Computed values

r²SCAN run on a-InGaZnO4 (cooling rate 3 K/ps), O atom (bonded to 1 In, 1 Ga and 2 Zn; to 2 Ga and 2 Zn without the defect; 3.01 Å from the defect) at interstitial H (charge -1; as a hydroxyl; nearest metals Ga at 2.3 Å, Zn at 2.5 Å, Zn at 2.6 Å, In at 3.0 Å and Zn at 3.1 Å) (remark: not checked against measurements; a learned potential made the glass; it may ionize in a larger cell; metals trap two of the electrons, and in HSE06 such forms are almost never as stable as charge +1; without the cell's charged background, about 0.2 eV higher per unit of positive charge; with the core hole its sign may differ) finished: initial-state oxygen 1s core-electron binding energy minus its mean value in the film without defects = 0.24 eV, initial-state oxygen 1s core-electron binding energy minus that of the same atom without the defect = 0.99 eV
HSE06-D3(BJ)//r2SCAN+rVV10 run on (101) surface of α-cristobalite SiO2 with a single-silanol density of 4.9 nm⁻², etch step (*O)3TiF + HF(g) + H2O(g) → (*O)2TiF2···*OH + H2O(g) (HF adding across the Ti-O back bond, with H2O as the proton's relay; Ti in place of the reacting Si atom), 1.63 nm² cell (remark: r2SCAN+rVV10 missed its lab check on barriers) finished: E_TS (relative to separated reactants) = -1.17 eV, reverse barrier from the adsorbed products = 0.15 eV
rev-vdW-DF2 run on (10-15)-oriented Ru surface (P63/mmc), outer planes as cut: Ru/Ru/Ru/Ru at depths of 0.0/0.7/0.8/1.5 Å (remark: not checked against measurements) finished: E_vac − E_F = 4.9 eV [experimental value: Ru (hcp, P63/mmc): work function = 4.52 eV (photoelectric)]
rev-vdW-DF2//r2SCAN+rVV10 run on a-HfO2 with a surface OH coverage of 6.7 per nm², reaction O-H* + MoCl5 → O-MoCl4* + HCl at a full inhibitor layer of acetylacetone (enol) (bound by Hacac + OH* → C5H7O2* + H2O; 3.3 per nm²), less one molecule per cell,, 1.19 nm² cell (remark: not checked against measurements; one patch of a glass that a learned potential made) finished: apparent activation energy relative to the separated reactants = 0.07 eV, activation energy from the adsorbed state = 0.79 eV, shift of the transition-state energy by the inhibitor, inhibited less uninhibited surface, each at its best site = 1.71 eV, energy of the adsorbed products relative to the separated reactants = -0.96 eV, overall reaction energy, separated reactants to separated products = -0.96 eV